DFT results

monoclinic Al₈Pt₄IrCo (C2/m, no. 12) by MACE-MPA-0 (machine-learned potential) -> formation energy -0.91 eV/atom
Cu2AgNi3O6 (C2/m) by r2SCAN -> formation energy -0.91 eV/atom
Li3Hg2In3Se8 (P-4) by r2SCAN -> formation energy -0.85 eV/atom
monoclinic Cu₇Pt₂Co₃ (P2/m, no. 10) by PBEsol -> formation energy 0.02 eV/atom